DFT results

DFT-r2SCAN run on an O vacancy with added F near the interface of amorphous La2O3 on amorphous SiO2, 0.5 Å into the amorphous La2O3 from interface 1 (remark: one site in one model; a metastable level in HSE06; includes a wider rearrangement of the stack; the same calculation in HSE06 missed its lab check) finished: transition level above valence band of amorphous La2O3 (0/-1) = 1.68 eV